DFT results

formula & space group & functional & remark & formation enthalpy [eV per atom] \\
\hline
CsAlC2S3O3 & P1 & PBEsol+D3(BJ) & - & -1.21 \\
Li2HgSiSe4 & I-42m & r²SCAN & - & -0.84 \\
SrBaCu2As2 & P-3m1 & TM & doubtful: it includes the strain energy of another functional's geometry & -0.78 \\
Cd2Zn4SOTe4 & C2 & r²SCAN & - & -0.65 \\
SnPt2S2Se4 & C2 & r2SCAN+D3(BJ) & - & -0.49 \\
Al3PSb2 & P3m1 & PET-OMat-S (machine-learned potential) & - & -0.23 \\
TaCu2Ga3 & P4/mmm & MS2 & doubtful: it includes the strain energy of another functional's geometry & -0.08 \\
CaLaIrZn & Amm2 & PET-MAD-S 1.6 (machine-learned potential) & - & -0.56 \\